r2SCAN predicts that In2MgSe4 [I422, no. 97] (remark: doubtful) has a mean electronic dielectric constant ε∞ of 8.088 and a direction-averaged n(0) of 2.844.
r2SCAN predicts that Mg4GeSe3S2 [Cm, no. 8] has a mean electronic dielectric constant ε∞ of 9.400 and a direction-averaged n(0) of 3.066.
r²SCAN+D3(BJ)-ATM gives ZnGaScO4 [R3m, no. 160] ((0001)-plane biaxial strain: -0.75%) a mean electronic dielectric constant ε∞ of 4.030, a direction-averaged n(0) of 2.007 and a ne − no of -0.027.
r²SCAN+D3(BJ)-ATM gives Li2NaO3 [R32, no. 155] a mean electronic dielectric constant ε∞ of 2.647, a direction-averaged n(0) of 1.627 and a ne − no of 0.283.
PBEsol gives ordered Sc0.5Ga0.25Al0.25N [P4/mmm, no. 123] (remark: doubtful) a mean electronic dielectric constant ε∞ of 11.22 and a direction-averaged n(0) of 3.350.
PBEsol predicts that Na2GeN2 [I4/mmm, no. 139] (remark: doubtful) has a mean electronic dielectric constant ε∞ of 4.319 and a direction-averaged n(0) of 2.078.
r²SCAN+D4 gives K2SiN2 [I4/mmm, no. 139] (remark: doubtful) a mean electronic dielectric constant ε∞ of 3.176 and a direction-averaged n(0) of 1.782.
PBEsol gives ordered Ba0.5Sr0.5BiBS4 [Cm, no. 8] a mean electronic dielectric constant ε∞ of 7.661 and a direction-averaged n(0) of 2.768.
PBEsol predicts that TaTl2KSe4 [I-42m, no. 121] has a mean electronic dielectric constant ε∞ of 6.928, a direction-averaged n(0) of 2.632 and a ne − no of -0.365.
LDA predicts that SrPbF6 [P312] has a mean electronic dielectric constant ε∞ of 2.210, a direction-averaged n(0) of 1.486 and a ne − no of 0.034.
r2SCAN gives Al2Te2S [P1, no. 1] a mean electronic dielectric constant ε∞ of 6.562 and a direction-averaged n(0) of 2.562.
PBEsol predicts that Li2Ga2SeSTe2 [P1] has a mean electronic dielectric constant ε∞ of 6.792 and a direction-averaged n(0) of 2.606.
PBEsol gives ordered Ga0.4Al0.6P0.8As0.2 [Imm2, no. 44] ((010)-plane biaxial strain: -1.2%) (remark: doubtful) a mean electronic dielectric constant ε∞ of 9.393 and a direction-averaged n(0) of 3.065.
PBEsol predicts that CsNa2SbSeS3 [Cm] has a mean electronic dielectric constant ε∞ of 4.200 and a direction-averaged n(0) of 2.049.
AK13 predicts that HfIn2MgO6 [R3, no. 146] has a mean electronic dielectric constant ε∞ of 3.761, a direction-averaged n(0) of 1.939 and a ne − no of -0.058.
PBEsol gives BaSiTe3 [C2/m] (remark: doubtful) a mean electronic dielectric constant ε∞ of 9.992 and a direction-averaged n(0) of 3.161.
r2SCAN gives GaRbGeBr6 [P312, no. 149] a mean electronic dielectric constant ε∞ of 3.473 and a direction-averaged n(0) of 1.864.
r2SCAN predicts that Tl3RbSi2Se6 [P1, no. 1] has a mean electronic dielectric constant ε∞ of 5.898 and a direction-averaged n(0) of 2.429.
HLE16 gives Al2Na2OSe3 [C2, no. 5] a mean electronic dielectric constant ε∞ of 3.536 and a direction-averaged n(0) of 1.880.
r²SCAN+D3(BJ)-ATM predicts that Sr2ZnO2Br2 [C2/m] (+0.5% biaxial strain in the (100) plane) has a mean electronic dielectric constant ε∞ of 3.487 and a direction-averaged n(0) of 1.867.
GAM predicts that Sc2Mg3O6 [R3m, no. 160] has a mean electronic dielectric constant ε∞ of 3.545, a direction-averaged n(0) of 1.883 and a ne − no of -0.073.
PBEsol predicts that HgBeS2 [Cm, no. 8] (remark: doubtful) has a mean electronic dielectric constant ε∞ of 7.581 and a direction-averaged n(0) of 2.753.
r²SCAN+D3(BJ)-ATM gives LaNbO4 [Cmc21] a mean electronic dielectric constant ε∞ of 5.007 and a direction-averaged n(0) of 2.238. Experimentally, LaNbO4 (fergusonite, C2/c) has a refractive index of 2.187 (single crystal, greatest principal value).
PBEsol predicts that ordered Mg0.5Cd0.5S0.25Te0.75 [Cm, no. 8] ((001)-plane biaxial strain: -2.4%) (remark: doubtful) has a mean electronic dielectric constant ε∞ of 6.659 and a direction-averaged n(0) of 2.580.
r2SCAN predicts that TaLi2NaO4 [C2/m, no. 12] has a mean electronic dielectric constant ε∞ of 3.447 and a direction-averaged n(0) of 1.857.
PBEsol predicts that ordered CdBeS1.5Se0.5 [Amm2, no. 38] has a mean electronic dielectric constant ε∞ of 6.260 and a direction-averaged n(0) of 2.502.
r²SCAN+D3(BJ) predicts that ZnSr2Te2F2 [P-4m2, no. 115] ((100)-plane biaxial strain: +3.6%, cell clamped out of plane) has a mean electronic dielectric constant ε∞ of 5.124 and a direction-averaged n(0) of 2.264.
r2SCAN gives ordered CaZr0.5Ti0.5N2 [P4mm, no. 99] (remark: doubtful: two programs disagree under PBEsol) a mean electronic dielectric constant ε∞ of 6.814 and a direction-averaged n(0) of 2.610.
LDA gives RhLiNa2H6 [P-3m1, no. 164] a mean electronic dielectric constant ε∞ of 3.422, a direction-averaged n(0) of 1.850 and a ne − no of 0.014.
PBEsol+D3(BJ) gives Bi2Ca2Ba [P-3m1, no. 164] a mean electronic dielectric constant ε∞ of 9.444 and a direction-averaged n(0) of 3.073.
PBEsol predicts that Ga4In3P7 [R3m, no. 160] (remark: doubtful) has a mean electronic dielectric constant ε∞ of 11.20, a mean phonon thermal conductivity κph at a temperature of 300 K of 32.18 W/(m·K), a 300 K lattice thermal conductivity (LTC) transverse to the c axis of 36.16 W/(m·K), a κph ∥ c at 300 K of 24.20 W/(m·K), a directionally averaged lattice thermal conductivity at 300 K without isotope scattering of 33.12 W/(m·K) and a direction-averaged n(0) of 3.346.
r2SCAN gives MgSiS3 [R-3] a mean electronic dielectric constant ε∞ of 6.488 and a direction-averaged n(0) of 2.547.